## PtPd8Sn2(001) surface (Immm, no. 71), slab thickness = 17.8 Å
r2SCAN results
workfunction: 4.81 eV

## Ca2SF2 (I4/mmm)
r2SCAN results
volume: 16.5 Å^3/atom

## Co5Ni2 (C2/m, no. 12)
vdW-DF2 results
DOS within ~0.2 eV of EF: 1.035 states/eV per atom
near-EF spin polarization: -69.81 %
max. atomic spin moment ms: 1.602 Bohr magnetons

## double perovskite Ba2CdTeO6(110) surface, slab thickness = 5.9 Å
HISS+SOC results
remark: doubtful: it includes the strain energy of another functional's geometry
specific surface energy: 1.10 J/m^2

## Ta3S4 (P63/m, no. 176)
PET-MAD-S 1.6 (machine-learned potential) results
C44: 73.37 GPa
highest Γ-point phonon frequency of the simulation cell: 404.1 cm-1
VRH Poisson's ratio: 0.231
speed of sound (longitudinal, polycrystalline): 4.713 km s⁻¹
polycrystalline shear wave velocity: 2.786 km s⁻¹
Debye temperature from elastic constants: 343.9 K

## Cd2Zn3Se2Te3 (Cm, no. 8)
HSE06 results
lattice parameter a: 14.34 Å
b: 4.348 Å
cell length c: 10.62 Å
crystal density: 5.521 g/cm3
mean NN distance: 2.585 Å
β (conventional cell): 119.1 °

## Sc2NbB6 (P6/mmm, no. 191), C(B), dopant: C, 8.33%
r2SCAN results
remark: doubtful: the average over energy may be far from the value at the Fermi level itself, and can even change the other way
DOS within ~0.4 eV of EF: 0.112 states/eV per atom

## Y3Au7Ga4 (P-1, no. 2), Va(Au)^0 (next to 6 Au, 2 Ga and 4 Y), periodic cell with 28 atoms
r2SCAN results
remark: doubtful: a label or description may not fit the structure that was computed
mean outward displacement of first-shell atoms from the defect site: -0.213 Å

## HfTi3Bi2P2 (P3m1, no. 156)
PBEsol results
DOS within ~0.2 eV of EF: 0.381 states/eV per atom
Voigt–Reuss–Hill shear modulus: 66.78 GPa
E_Hill: 168.1 GPa
C11: 178.1 GPa
C12: 77.26 GPa
C13: 87.63 GPa

## Hf3WC4(010) surface (C2/m, no. 12), slab thickness = 4.8 Å
r2SCAN+SOC results
DOS within ~0.2 eV of EF: 0.347 states/eV per atom

## ordered AlP0.5As0.5(110) surface (I-42d, no. 122), slab thickness = 7.9 Å
PBEsol results
CBM depth below vacuum: 4.42 eV

## InGa4AsSb4 (R3m), neutral As-on-Sb antisite (site 4 of 4), 30-atom cell, from the pure elements
r2SCAN results
E_f: -0.21 eV

## CaPtAs(110) surface (Pmc21, no. 26), slab thickness = 11.7 Å
HISS results
CBM depth below vacuum: 3.50 eV

## Pt12AgZn3 (P4/mmm, no. 123), Va(Zn)^0 (site 2 of 2), periodic cell with 32 atoms
PBEsol results
DOS within ~0.4 eV of EF: 0.788 states/eV per atom

## NbWSiC3 (P3m1, no. 156), Si(W)^0, relative to the pure elements, supercell of 24 atoms
HSE06 results
remark: doubtful: it includes the strain energy of another functional's geometry
E_f: -1.05 eV

## SrCuGe(11-20) surface (P63/mmc, no. 194), slab thickness = 4.1 Å
LDA results
DOS within ~0.2 eV of EF: 1.188 states/eV per atom

## Bi2Te2Se (C2/m, no. 12)
r2SCAN+D3(BJ) results
lattice parameter a: 7.454 Å
b: 4.302 Å
cell length c: 10.58 Å
crystal density: 7.575 g/cm3
mean NN distance: 3.051 Å
avg. distance from Se to its 6 NNs: 3.096 Å
expt.: Bi2Te2Se (kawazulite, R-3m): density = 8.08 g/cm³ (calculated from X-ray cell)

## Nb2CP MAX phase, Va(C)^0, relative to the pure elements, supercell of 32 atoms
r2SCAN results
E_f: 1.42 eV

## Mg2ZnSSe2(100) surface (Cmc21, no. 36), slab thickness = 6.2 Å
PBEsol results
E_vac − E_VBM: 5.84 eV

## Cs2Hg2Br2ICl3 (Pm, no. 6)
HSE06 results
remark: doubtful: it relaxed to a cell whose proportions differ from the given one's by over 8%
computed band gap: 3.45 eV

## MgCu4P2 (C2/m, no. 12)
PET-OMAD-S (machine-learned potential) results
volume: 13.4 Å^3/atom

## Sr3La3ScSe8 (R-3m, no. 166), Va(La)^0, relative to the pure elements, supercell of 30 atoms
AM05 results
remark: doubtful: it includes the strain energy of another functional's geometry
E_f: 2.75 eV

## Ru6NiAl7 (R-3, no. 148)
r2SCAN results
DOS within ~0.4 eV of EF: 0.648 states/eV per atom

## CuC4N2H4Cl2 (C2/m, no. 12), two-dimensional (2D) nanosheet, thickness of 3 layers
r2SCAN+D3(BJ) results
mh* (harmonic average over directions): 1.542 mₑ
max. atomic spin moment ms: 0.610 Bohr magnetons

## K2NiPbN6O12 (Fm-3, no. 202), Se(N), 1-in-12 replacement
DD-RSH-CAM results
computed largest gap near EF: 3.796 eV
computed energy gap between occupied and unoccupied states: 3.796 eV
net spin magnetisation per cell: 3 Bohr magnetons
max. atomic spin moment ms: 1.823 Bohr magnetons

## Ca2SnO4 (Pbam, no. 55), Te(Ca), 1-in-8 replacement
HSE06 results
lattice parameter a: 5.796 Å
b: 9.870 Å
cell length c: 3.269 Å
change in average atomic volume: 2.634 %

## HgGaTeI (P3m1, no. 156), two-dimensional (2D) nanosheet, layer number N = 1
r2SCAN+D3(BJ) results
remark: doubtful
E_vac − E_VBM: 5.71 eV

## Sr2ZnPAs (P21/m), (100) surface, 21.1 Å film
PBEsol results
specific surface energy: 0.41 J/m^2

## Sc4Mn4SiGe3 (Pm, no. 6)
r2SCAN results
remark: not the ground state
DOS within ~0.4 eV of EF: 0.647 states/eV per atom
near-EF spin polarization: -31.79 %
max. atomic spin moment ms: 3.823 Bohr magnetons
enthalpy of mixing ΔH_mix from the Pnma end members ScMnSi and ScMnGe: 0.474 meV/atom

## RuNiSi (Pnma), (001) surface, 10.4 Å film
PBEsol results
DOS within ~0.2 eV of EF: 0.969 states/eV per atom

## Cd4Zn2Se3Te3 (P3m1)
HSE03 results
computed largest gap near EF: 0.978 eV
computed energy gap between occupied and unoccupied states: 0.978 eV

## Pt3Cu2In (Cmmm, no. 65)
HSE06 results
DOS within ~0.4 eV of EF: 0.267 states/eV per atom